Calculated properties

## C14H13N5O5 (P-1), small electron polaron
r2SCAN+rVV10 results
self-trapping energy: 0.28 eV
trap level below the conduction band edge: 0.63 eV
strain energy of the distorted lattice: 0.35 eV